Ru(101̄1) with adsorbed NH₂; rev-vdW-DF2; shortest interfacial N–Ru bond, adsorbate N to surface Ru: 2.08 Å; adsorbate N–H bond length: 1.02 Å